First-principles data

| Compound | Symmetry | Case | Method | Result |
|---|---|---|---|---|
| tetragonal Sc₃CoZn₂ | P4/mmm | - | r2SCAN meta-GGA | transverse speed of sound in a polycrystal 3.267 km/s; elastic Debye temperature 414.9 K |
| tetragonal ZrS | P4/nmm | Mg-on-Zr substitution, 12.5% Mg doping | DFT (PBEsol) | density of states within about 0.4 eV of the Fermi level 0.543 states/eV per atom |
| tetragonal MgCu₅Ga₂ | P4/mmm | neutral Cu vacancy defect (14-fold site), 32-atom simulation cell | r2SCAN meta-GGA | mean outward shift of the defect site's first shell of neighbours -0.041 Å; largest shift of a host atom 0.214 Å |
| monoclinic MnAsSe | P2₁/c | - | DFT (PBEsol) | shortest distance between two atoms 2.320 Å |